First-principles data

## amorphous InGaZnO4 cooled from the melt at 3 K/ps, Zn atom (bonded to 5 O; 2.90 Å from the defect) at an O vacancy holding two H (charge +2; as one H on metal and a hydroxyl; the missing O was bonded to 1 In, 1 Ga and 1 Zn; nearest metals In at 2.0 Å, Ga at 2.0 Å, Zn at 2.5 Å, Zn at 2.9 Å and Ga at 2.9 Å)
r²SCAN results
remark: not checked against measurements; a learned potential made the glass; without the cell's charged background, about 0.2 eV higher per unit of positive charge; with the core hole its sign may differ
initial-state chemical shift of the Zn 1s binding energy from its mean in the defect-free film: 0.26 eV
initial-state Zn 1s core-level shift (CLS) from the same atom's binding energy in the pristine structure: 0.09 eV